Simulation summary

Zr3C2Bi (space group P63/mmc), spin-orbit: if heavy by the Boltzmann equation for a metal (r2SCAN, scaled by Ziman's formula, with PBEsol's spin-orbit correction) -> phonon-limited resistivity at 77 K from the Ziman formula (r2SCAN, including any spin-orbit correction) 3.89 μΩ cm
Hf2AsSe2 (space group R-3m), spin-orbit: if heavy by the Boltzmann equation for a metal (r2SCAN, scaled by Ziman's formula, with PBEsol's spin-orbit correction) -> phonon-limited resistivity at 77 K from the Ziman formula (r2SCAN, including any spin-orbit correction) 14.01 μΩ cm